DFT results

formula, symmetry, theory, result, measured
YNbGa, P4/nmm, r2SCAN, D_calc 6.367 g/cm³; average nearest-neighbor distance ⟨d_NN⟩ 2.870 Å; a 4.046 Å; unit-cell parameter c 8.013 Å; mean distance between the gallium site and the 9 closest atoms 2.939 Å, -
silver indium telluride (AgInTe2), P-4m2, r2SCAN, D_calc 5.825 g/cm³; average nearest-neighbor distance ⟨d_NN⟩ 2.796 Å; a 4.549 Å; unit-cell parameter c 6.582 Å; minimum Ag–neighbor distance d_min 2.784 Å, "AgInTe2 (chalcopyrite, I-42d): density 6.12 g/cm³ (X-ray)"
CaZn2S2Te, P3m1, r2SCAN, D_calc 3.818 g/cm³; average nearest-neighbor distance ⟨d_NN⟩ 2.483 Å; a 4.185 Å; unit-cell parameter c 10.39 Å; mean distance between the calcium site and the 4 closest atoms 2.671 Å, -
Sc2AuCuGe2, P3m1, PBEsol, D_calc 8.023 g/cm³; average nearest-neighbor distance ⟨d_NN⟩ 2.601 Å; a 4.223 Å; unit-cell parameter c 6.642 Å; mean distance between the scandium site and the 14 closest atoms 3.014 Å, -